DFT results

Compound  Symmetry  Case  Method  Remark  Result
gas-phase ion-pair formation e⁻ + AsCl2(NEt2) → AsCl(NEt2)⁺ + Cl⁻ + e⁻  -  -  r²SCAN-D4//ωB97X-D3(BJ)  not checked against measurements  thermochemical threshold energy at 0 K 6.33 eV
Cu  Fm-3m  solute Mn on the (100) surface, unreconstructed, with the step along [011], on the vicinal (9 -1 1) surface with terraces 11.4 Å wide, one Mn per 7.6 Å of step, with Mn attached to the step as an adatom  DFT (PBEsol)  -  height above the unrelaxed step edge -0.02 Å; offset from the unrelaxed step edge towards the lower terrace 2.47 Å; shortest Mn-Cu distance 2.47 Å
H interstitial in amorphous In-Zn-O (In:Zn = 1:2)  -  -  r2SCAN meta-GGA  a learned potential made the glass; not checked against measurements; the RPA puts such levels lower in energy; some of its traps are shallow in r2SCAN, and may ionise in a larger cell  standard deviation over samples of the transition level (+1/-1, between each charge's most stable site) 0.09 eV
rutile TiO2 with 2 Al for Ti and 1 O vacancy in 16 formula units  -  lowest arrangement found, (100) film clamped to the lattice of RuO2, space group P1, the ideal rutile cell's axes  DFT-LDA  not checked against measurements; the rutile cell can't hold a distortion that may lower it; the cell is polar, so this may be a frozen ferroelectric's response; undoped rutile TiO2 comes out much too soft; includes local shifts around the defects  ionic polarization from formal charges 21.1 μC/cm²
amorphous InGaZnO4  -  Ga atom (bonded to 4 O; 2.67 Å from the defect) at an O vacancy holding one H (charge -1; as H on metal; the missing O was bonded to 1 In, 1 Ga and 1 Zn; nearest metals In at 1.9 Å, Ga at 2.1 Å, Zn at 2.1 Å, Ga at 2.8 Å and Ga at 3.2 Å)  r2SCAN meta-GGA  not checked against measurements; a learned potential made the glass; it may ionize in a larger cell; metals trap two of the electrons, and in HSE06 such forms are almost never as stable as charge +1; without the cell's charged background, about 0.2 eV higher per unit of positive charge; with the core hole its sign may differ  initial-state Ga 1s binding-energy shift (relative to its element's mean in the defect-free film) -0.22 eV; initial-state Ga 1s binding-energy shift (relative to the same atom without the defect) -0.27 eV
Ni13In9  C2/m  r2SCAN-optimized geometry with lattice parameters b < c < a  r2SCAN meta-GGA  -  product ρλ of resistivity and mean free path (constant mean free path, from the conductivity's mean over directions) 17.1 ×10⁻¹⁶ Ω m²
thermal ALD of Ir on Ir(111) from IrCl3, then Si2H6  -  doses: 10 Pa for 2 s then 100 Pa for 10 s, with 5 s purges  a mean-field microkinetic model on r²SCAN+rVV10//rev-vdW-DF2 (worse than guessing on published processes)  this model missed its lab check; some by-products' volatility is assumed; unlimited, CVD-like growth from an endless supply of gas  net Ir growth per cycle (400 °C) 110 atoms/nm²
the reaction Ru(Cp)* + H* → Ru* + CpH* on Ru(10-11)  -  -  rev-vdW-DF2  this method missed its lab check; the path may rise further; only an estimate, as no saddle converged  activation barrier from the separately adsorbed reactants 2.26 eV
first transition state in the aqueous cleavage of the Si-C bond of Si(OH)F2-CH2SiH3 (a cluster model of SiC or SiCO) by acid hydrolysis with H3O⁺  -  3 further explicit waters, etchant at 1 mol/L, associative path; at this point: Si-O forms  ωB97M-V/SMD//B3LYP-D4  -  Si-C Wiberg bond order (bond to the leaving group) 0.81; intrinsic atomic orbital charge on the central Si 1.92 e; intrinsic atomic orbital charge on the leaving C -1.14 e; Si-O Wiberg bond order (forming bond) 0.20
SiCl2N(CH3)2* → N(CH3)2* + SiCl2* on Ni/Si-terminated NiSi(111)  -  -  harmonic transition-state theory on optB88-vdW//rev-vdW-DF2  the same calculation in rev-vdW-DF2 missed its lab check on barriers  log10 of the forward rate constant in s⁻¹ (200 °C) 6.4; log10 of the forward rate constant in s⁻¹ (300 °C) 7.7; log10 of the forward rate constant in s⁻¹ (400 °C) 8.6; log10 of the backward rate constant in s⁻¹ (300 °C, per site at unit coverages) 5.8
clean Si(001)-2×1  -  reaction NH3(g) → NH2* + H* (dissociative adsorption; NH2 goes to the Si atom and H to the Ge atom) at the two atoms of one dimer (bare Si and bare Ge), 2.36 nm² cell  transition-state theory on rev-vdW-DF2//r²SCAN+rVV10  r2SCAN+rVV10 missed its lab check on barriers  log10 of the rate constant of crossing the barrier in s⁻¹ (from the adsorbed state, 800 °C) 8.0; log10 of the rate constant of crossing the barrier in s⁻¹ (from the adsorbed state, 1000 °C) 8.8
HfSiO4  I41/amd  point defect Vac_Si, spin-polarized, total moment 3 μB at charge state +1 and 2 μB at charge state 0  DD-r²SCAN  the same atoms are lower as another defect; the spin is unsure; a real capture probably passes through an excited state; such barriers missed their lab check, and real ones can be far lower  Marcus capture barrier (hole capture at charge 0) 0.12 eV
amorphous In-Ga-Zn oxide (In:Ga:Zn = 4:2:3)  -  Ga atom (bonded to 5 O at 1.86 to 2.13 Å), defect-free, quenched sample 6  LAK on r²SCAN geometries  such values missed their lab check; a learned potential made the glass  quadrupole coupling C_Q of ⁷¹Ga -18.7 MHz
a regular O atom near the interface of amorphous Al2O3 on amorphous InGaZn4O7  -  2.1 Å into the amorphous Al2O3 from interface 2, total charge +1, reaction: O-H → H on another O, sought towards the channel's middle  HSE06 + transition-state theory with a kT/h prefactor  one path at one site in one model; the products have a lower arrangement; not checked against measurements  log10 of the zero-point-corrected reverse rate per second (at 125 °C) 5.2; log10 of the zero-point-corrected reverse rate per second (at 400 °C) 8.6
β-ZrF4(100) surface  -  reaction Zr(acac)3* + F* + Hacac(g) → Zr(acac)4* + HF(g) at a top Zr atom (originally bonded to 6 F), A = 1.54 nm² per surface cell  HSE06-D3(BJ)//r²SCAN+rVV10  not checked against measurements; a state may be metastable; crowded by its periodic images  reaction energy of the ligand's uptake 0.85 eV
amorphous indium gallium zinc oxide with an atomic ratio of In:Ga:Zn = 2:2:1  -  O atom (bonded to 3 In and 1 Zn; 3.79 Å from the defect) at interstitial H (charge -1; as a hydroxyl; nearest metals In at 2.6 Å, Ga at 2.7 Å, In at 2.8 Å, In at 2.9 Å and In at 2.9 Å)  HSE06 on r²SCAN geometries  such values missed their lab check; a learned potential made the glass; the structure isn't a minimum in HSE06; metals trap two of the electrons, and in HSE06 such forms are almost never as stable as charge +1; includes a lasting rearrangement of the glass  quadrupole coupling C_Q of ¹⁷O 2.40 MHz